Relaxed structures from a DFT study of W on Si's site in SiGe (F-43m); an ordered alloy

They can include metastable forms, forms that only their symmetry keeps from distorting, and reference structures, such as a clean host or a free molecule. Many lattices were held, and may come from another functional. Learned potentials proposed many of the starting structures, and made any amorphous part.

A supercell with the defect (108 Ge, 107 Si and 1 W atoms, net moment 2 μB), relaxed in HSE06:
216
Lattice="-0.0001 0 -16.6403 16.6402 0 0.0001 0 -16.6402 0" pbc="T T T"
Ge 16.59 -16.59 -16.59
Ge 13.849 -13.849 -16.638
Ge 5.562 -5.562 -16.638
Ge 2.814 -2.814 -16.6
Si 6.935 -15.254 -15.253
Si 12.478 -15.253 -15.253
Si 4.161 -12.479 -15.253
Si 9.707 -12.479 -15.253
Si 15.253 -12.478 -15.253
Si 1.387 -9.707 -15.253
Si 6.934 -9.707 -15.253
Si 12.479 -9.707 -15.253
Si 4.161 -6.935 -15.253
Si 9.706 -6.934 -15.253
Si 15.254 -6.935 -15.253
Si 6.935 -4.161 -15.253
Si 12.479 -4.161 -15.253
Si 9.707 -1.387 -15.253
Si 1.392 -15.234 -15.233
Si 1.385 -4.178 -15.235
Si 4.178 -1.385 -15.236
Si 15.233 -1.392 -15.233
Ge -0.001 -13.851 -13.85
Ge 5.546 -13.868 -13.867
Ge 11.093 -13.865 -13.865
Ge 2.775 -11.092 -13.865
Ge 8.32 -11.094 -13.866
Ge 13.866 -11.093 -13.865
Ge 0 -8.322 -13.865
Ge 5.548 -8.321 -13.865
Ge 11.094 -8.32 -13.866
Ge 2.776 -5.562 -13.851
Ge 8.321 -5.548 -13.865
Ge 13.868 -5.546 -13.867
Ge 0.001 -2.775 -13.864
Ge 5.562 -2.776 -13.852
Ge 11.091 -2.775 -13.866
Ge 2.775 -0.001 -13.864
Ge 8.322 0 -13.865
Ge 13.851 0.001 -13.85
Si 4.161 -15.254 -12.479
Si 9.706 -15.253 -12.479
Si 15.253 -15.253 -12.478
Si 1.389 -12.471 -12.471
Si 6.933 -12.48 -12.481
Si 12.48 -12.48 -12.48
Si 4.161 -9.706 -12.479
Si 9.707 -9.707 -12.48
Si 15.253 -9.706 -12.479
Si 1.385 -6.942 -12.472
Si 6.933 -6.934 -12.48
Si 12.48 -6.933 -12.481
Si 4.161 -4.161 -12.478
Si 9.707 -4.161 -12.479
Si 15.254 -4.161 -12.479
Si 1.386 -1.387 -12.479
Si 6.941 -1.385 -12.472
Si 12.471 -1.39 -12.471
Ge 11.089 -16.638 -11.09
Ge 2.775 -13.865 -11.092
Ge 8.32 -13.866 -11.094
Ge 13.865 -13.865 -11.092
Ge 5.548 -11.094 -11.094
Ge 11.093 -11.093 -11.093
Ge 16.638 -11.09 -11.09
Ge 2.775 -8.323 -11.091
Ge 8.32 -8.32 -11.093
Ge 13.866 -8.32 -11.094
Ge 0 -5.549 -11.092
Ge 5.548 -5.548 -11.093
Ge 11.094 -5.548 -11.094
Ge 2.773 -2.773 -11.093
Ge 8.323 -2.775 -11.091
Ge 13.865 -2.775 -11.092
Ge 0 0 -11.092
Ge 5.548 0 -11.092
Si 1.387 -15.253 -9.707
Si 6.934 -15.253 -9.707
Si 12.479 -15.252 -9.707
Si 4.161 -12.479 -9.707
Si 9.707 -12.48 -9.707
Si 15.252 -12.479 -9.707
Si 1.387 -9.706 -9.708
Si 6.934 -9.707 -9.707
Si 12.48 -9.707 -9.707
Si 4.161 -6.934 -9.707
Si 9.707 -6.933 -9.707
Si 15.253 -6.934 -9.707
Si 1.387 -4.161 -9.707
Si 6.934 -4.161 -9.707
Si 12.479 -4.161 -9.707
Si 4.161 -1.387 -9.707
Si 9.706 -1.387 -9.708
Si 15.253 -1.387 -9.707
Ge -0.001 -13.865 -8.322
Ge 5.548 -13.866 -8.321
Ge 11.094 -13.866 -8.32
Ge 2.775 -11.089 -8.325
Ge 8.32 -11.093 -8.32
Ge 13.865 -11.094 -8.32
Ge 5.548 -8.32 -8.32
Ge 11.093 -8.32 -8.32
Ge 16.638 -8.324 -8.324
Ge 2.774 -5.548 -8.322
Ge 8.32 -5.547 -8.32
Ge 13.866 -5.548 -8.321
Ge 0 -2.774 -8.322
Ge 5.548 -2.775 -8.322
Ge 11.089 -2.775 -8.325
Ge 2.774 0 -8.322
Ge 8.324 0.002 -8.324
Ge 13.865 0.001 -8.322
Si 4.161 -15.253 -6.935
Si 9.707 -15.253 -6.934
Si 15.253 -15.253 -6.935
Si 1.384 -12.47 -6.944
Si 6.934 -12.48 -6.934
Si 12.48 -12.481 -6.933
Si 4.161 -9.707 -6.934
Si 9.707 -9.707 -6.934
Si 15.252 -9.707 -6.934
Si 1.389 -6.943 -6.943
Si 6.933 -6.933 -6.933
Si 12.48 -6.934 -6.934
Si 4.161 -4.161 -6.935
Si 9.707 -4.161 -6.934
Si 15.253 -4.161 -6.935
Si 1.386 -1.386 -6.936
Si 6.943 -1.39 -6.943
Si 12.47 -1.384 -6.944
Ge 2.775 -13.85 -5.564
Ge -0.001 -5.563 -5.563
Ge 2.773 -2.773 -5.551
Ge 13.849 -2.775 -5.564
Ge 5.563 0.001 -5.563
Ge 8.321 -13.865 -5.548
Ge 13.867 -13.867 -5.546
Ge -0.001 -11.092 -5.548
Ge 5.548 -11.093 -5.548
Ge 11.094 -11.094 -5.548
Ge 2.775 -8.322 -5.548
Ge 8.32 -8.32 -5.548
Ge 13.865 -8.321 -5.548
Ge 5.546 -5.546 -5.546
Ge 11.093 -5.548 -5.548
Ge 8.322 -2.775 -5.548
Ge 0 0 -5.549
Ge 11.091 0.001 -5.548
Si 6.936 -15.253 -4.161
Si 12.479 -15.253 -4.16
Si 1.384 -15.233 -4.181
Si 4.161 -12.478 -4.161
Si 9.707 -12.479 -4.161
Si 15.253 -12.479 -4.16
Si 1.387 -9.707 -4.161
Si 6.934 -9.706 -4.161
Si 12.479 -9.707 -4.161
Si 4.161 -6.935 -4.16
Si 9.706 -6.934 -4.161
Si 15.253 -6.936 -4.161
Si 1.392 -4.18 -4.18
Si 6.935 -4.161 -4.16
Si 12.478 -4.161 -4.161
Si 4.18 -1.392 -4.18
Si 9.707 -1.387 -4.161
Si 15.232 -1.384 -4.181
Ge 2.824 -16.59 -2.823
Ge 0 -13.864 -2.773
Ge 5.563 -13.851 -2.775
Ge 11.091 -13.865 -2.775
Ge 2.774 -11.092 -2.774
Ge 8.324 -11.089 -2.775
Ge 13.865 -11.092 -2.774
Ge 0 -8.321 -2.773
Ge 5.549 -8.322 -2.774
Ge 11.089 -8.324 -2.775
Ge 13.851 -5.563 -2.775
Ge 2.775 -5.549 -2.772
Ge 8.322 -5.549 -2.774
Ge 5.549 -2.775 -2.772
Ge 11.092 -2.774 -2.773
Ge 16.589 -2.824 -2.824
Ge 8.322 0 -2.773
Ge 13.864 0 -2.773
Si 9.707 -15.252 -1.386
Si 4.18 -15.233 -1.381
Si 15.233 -15.232 -1.389
Si 1.386 -12.478 -1.387
Si 6.943 -12.47 -1.384
Si 12.47 -12.47 -1.39
Si 4.161 -9.707 -1.386
Si 9.706 -9.706 -1.386
Si 15.253 -9.707 -1.386
Si 1.387 -6.934 -1.387
Si 6.942 -6.942 -1.389
Si 12.471 -6.943 -1.384
Si 4.178 -4.178 -1.388
Si 9.707 -4.161 -1.386
Si 15.234 -4.18 -1.381
W 1.38 -1.381 -1.394
Si 6.934 -1.387 -1.387
Si 12.478 -1.386 -1.387
Ge 2.773 -13.862 0
Ge 8.322 -13.865 0.002
Ge 0 -11.092 0
Ge 5.548 -11.092 0.002
Ge 11.089 -11.089 0.002
Ge 2.774 -8.321 0
Ge 8.323 -8.323 0.001
Ge 13.865 -8.322 0.002
Ge 0.001 -5.55 0.001
Ge 11.092 -5.548 0.001
Ge 8.321 -2.773 0
Ge 13.862 -2.773 0
Ge 5.549 -0.001 0.002
Ge 11.092 0.001 0
